DFT results

[DFT (PBEsol)] tetragonal BaGa₃Ni (space group I4mm, #107): single-crystal elastic constant C33 = 103.0 GPa, single-crystal elastic constant C44 = 40.62 GPa, Poisson's ratio (Voigt–Reuss–Hill average) = 0.299, v_L (polycrystal) = 4.017 km/s, transverse acoustic velocity v_T in polycrystalline form = 2.149 km/s, Θ_D (elastic) = 262.9 K
[DFT (PBEsol)] hexagonal Co₂Ga₃RhZr₃ (space group P6̄2m, #189): single-crystal elastic constant C33 = 178.6 GPa, single-crystal elastic constant C44 = 85.58 GPa, Poisson's ratio (Voigt–Reuss–Hill average) = 0.334, v_L (polycrystal) = 5.427 km/s, transverse acoustic velocity v_T in polycrystalline form = 2.711 km/s, Θ_D (elastic) = 362.7 K
[DFT (PBEsol)] tetragonal Al₅Co₄Zn (space group P4/mmm, #123): single-crystal elastic constant C33 = 156.8 GPa, single-crystal elastic constant C44 = 96.52 GPa, Poisson's ratio (Voigt–Reuss–Hill average) = 0.303, v_L (polycrystal) = 6.369 km/s, transverse acoustic velocity v_T in polycrystalline form = 3.385 km/s, Θ_D (elastic) = 492.7 K
[DFT (PBEsol)] Zr2GaN (space group R-3m): single-crystal elastic constant C33 = 234.6 GPa, single-crystal elastic constant C44 = 92.53 GPa, Poisson's ratio (Voigt–Reuss–Hill average) = 0.271, v_L (polycrystal) = 6.135 km/s, transverse acoustic velocity v_T in polycrystalline form = 3.440 km/s, Θ_D (elastic) = 455.0 K